Computed values

In2Se (P-3m1), on the lattice of In2Te by r2SCAN+D3(BJ) => DOS near EF (about ±0.2 eV) 0.208 states/eV per atom